First-principles data

* Sr-Au-Zn-Sn compound SrAu2ZnSn (I-4m2): vdW-DF2 (remark: doubtful: it relaxed to a cell whose proportions differ from the given one's by over 8%) D(E) averaged from about 0.2 eV below to about 0.2 eV above EF 0.574 states/eV per atom